Calculated properties

Br₃ClORbV [P1] by WC (remark: doubtful: it includes the strain energy of another functional's geometry) -> alloy formation enthalpy from the C2 parent compounds RbVOBr₄ and RbVOCl₄ -0.566 meV atom⁻¹